Simulation summary

BaHCl, (100)-oriented film, about 9 Å thick, with lead in place of the outermost barium | PBE | conduction band minimum below the vacuum level 2.72 eV